Calculated properties

compound & symmetry & system & theory & result \\
\hline
ordered PbGeSe$_{1.5}$Te$_{1.5}$ & Cm, #8 & -3% biaxial strain in the (001) plane & rVV10 & density of states N(E) averaged over approximately E$_F$ ± 0.2 eV 0.627 states/eV per atom; E$_{strain}$ 5.930 meV per atom; mean in-plane normal stress in the tension-positive convention -0.959 GPa \\
SnPt$_2$S$_6$ & P-3m1, #164 & - & PBE+D3(BJ) & formation enthalpy -0.49 eV atom⁻¹ \\
ordered Sn$_{0.5}$Si$_{0.5}$O$_2$ & Pmma, #51 & - & DFT-PBEsol & electron band mass 0.48 m_e \\
GaB3N3P & Pmm2 & - & PET-OMat-S+D3(BJ) (machine-learned potential) & softest optical mode frequency at q = 0 (negative if unstable) 26.33 cm-1 \\
TlBiO$_3$ & Pbcm, #57 & - & DFT (r2SCAN) & electron band mass 0.44 m_e \\
CaAl$_2$HfO$_6$ & I-42m, #121 & - & DFT (r2SCAN) & formation enthalpy -3.39 eV atom⁻¹ \\
K2NiF4-type Sr$_2$SnO$_4$ & I4/mmm, #139 & +2.4% biaxial strain in the (100) plane, other dimensions held & DFT-PBEsol & softest optical mode frequency at q = 0 (negative if unstable) 57.63 cm-1 \\
PbSnHf$_2$O$_6$ & P4/mmm, #123 & - & revPBE & V/N 14.5 Å³/atom \\